First-principles data

Crystal & Symmetry & Case & Method & Remark & Result \\
\hline
WTiO4 & Cmmm & - & PBEsol & doubtful: the average over energy may be far from the value at the Fermi level itself, and can even change the other way & density of states N(E) averaged over approximately E$_{F}$ ± 0.4 eV 0.540 states/eV per atom \\
In$_{2}$GaP$_{2}$As & Imm2 & (010)-oriented surface, 18.3 Å film & HSE06@PBE & - & calculated direct band gap 1.605 eV \\
MgHgZnTe$_{3}$ & P3m1 & (11$\bar{2}$0)-oriented surface, 9.0 Å film & PBEsol & - & calculated band gap E$_{g}$ 1.44 eV \\
ordered Si$_{0.5}$Ge$_{0.25}$Sn$_{0.25}$ & P3m1 & (11$\bar{2}$0)-oriented surface, 6.2 Å film, hydrogen-capped & PBE & - & surface energy referenced to the bulk and molecular H$_{2}$ 0.205 J/m² \\
hexagonal titanium diboride & - & Sc$_{Ti}$ center, 1 in 8 & r2SCAN+D3(BJ)-ATM & - & density of states N(E) averaged over approximately E$_{F}$ ± 0.4 eV 0.121 states/eV per atom \\
PbSi$_{3}$C$_{2}$Ge$_{2}$ & Pm & - & PBE & - & average nearest-neighbor distance for lead atoms 2.413 Å \\
In$_{3}$P$_{2}$As & P$\bar{3}$m1 & V$_{P}^{×}$ center, 24-atom cell & PBEsol & - & mean outward relaxation of the nearest neighbours around the defect 0.114 Å; maximum host-atom displacement Δr$_{max}$ 0.124 Å \\
ordered Sc$_{0.5}$Ga$_{0.5}$N & R$\bar{3}$m & (11$\bar{2}$0)-oriented surface, 6.2 Å film & PBE & - & calculated band gap E$_{g}$ 1.15 eV \\
disilicon dinitride oxide & Cmc2$_{1}$ & Cu$_{i}^{×}$ center, 30-atom cell, from the pure elements & SevenNet-l3i5 (machine-learned potential) & - & energy of formation 2.81 eV \\
ZrTe2 & - & sheet & PBEsol & - & work function φ 4.90 eV \\
Al4SnSiO10 & Amm2 & - & PBEsol & - & bulk modulus B 197 GPa \\
antifluorite disodium oxide & - & - & r2SCAN & - & calculated largest energy gap near the Fermi level 2.621 eV; calculated HOMO-LUMO gap 2.621 eV \\
Ga$_{4}$GeS$_{8}$ & C2/m & - & PBE & - & unit cell dimension b 3.599 Å; theoretical density 3.304 g cm⁻³; average nearest-neighbor distance 2.329 Å; ∠(a, c) of the conventional cell 129.7 deg \\
hexagonal gallium(III) nitride & - & Li$_{i}^{×}$ center, under +2% of biaxial strain in the (0001) plane, 36-atom cell, Ga-rich & PET-OMat-S (machine-learned potential) & - & energy of formation 0.86 eV \\
Al$_{2}$CTe & R3m & (11$\bar{2}$0)-oriented surface, 9.2 Å film & HSE06@PBE & - & calculated direct band gap 1.358 eV \\
ScAuGe & P6$_{3}$mc & - & PBEsol & - & density of states N(E) averaged over approximately E$_{F}$ ± 0.2 eV 0.295 states/eV per atom \\
ordered Sr$_{0.2}$Ca$_{0.8}$S & R$\bar{3}$m & - & PBEsol & - & calculated band gap E$_{g}$ 2.15 eV \\
hexagonal H$_{4}$NF & - & (10$\bar{1}$0)-oriented surface, 11.3 Å film & MACE-MPA-0 (machine-learned potential) & - & surface formation energy 0.29 J/m² \\
ScGaAl$_{2}$N$_{4}$ & Pm & O$_{N}$ center (next to 3 Al and 1 Sc), under +3% of biaxial strain in the (010) plane ({11-20} on the underlying hexagonal axes), 1 in 16 & vdW-DF-cx & doubtful & net spin magnetisation per cell 0.498 μ_B; highest spin magnetic moment among all atomic sites 0.089 μ_B \\
rock-salt rubidium chloride & Fm$\bar{3}$m & (001)-oriented surface, 13.4 Å film & r2SCAN & - & surface formation energy 0.13 J/m² \\
HfZrO4 & - & (010) film, about 10 Å thick (on the ordered crystal's own axes) & PBE & - & EA 3.66 eV \\
ordered Sn$_{0.5}$Ge$_{0.5}$Te & Cm & (010)-oriented surface, 4.3 Å film & LDA & doubtful: it includes the strain energy of another functional's geometry & surface formation energy 0.41 J/m² \\
Ta$_{2}$NbC$_{3}$ & P$\bar{6}$2m & - & optB88-vdW & - & density of states N(E) averaged over approximately E$_{F}$ ± 0.2 eV 0.593 states/eV per atom \\
ordered Mg$_{0.5}$Zn$_{0.5}$O & R$\bar{3}$m & Mg$_{Zn}^{×}$ center, 28-atom cell, from the pure elements & PW91 & doubtful: it includes the strain energy of another functional's geometry & energy of formation -2.90 eV \\